## Al≡Si3 in place of •C≡Si3 near the {0001} 4H-SiC–SiO2 interface, 0.9 Å into the 4H-SiC from interface 2, the C face, (000-1), of 4H-SiC against SiO2
HSE06 results
remark: one site in one model; shallow levels aren't counted; includes a wider rearrangement of the stack; its depth differs with its charge
most stable defect charge state at the valence-band edge of 4H-SiC: 4 e
stable charge state at the CBM of 4H-SiC: -1 e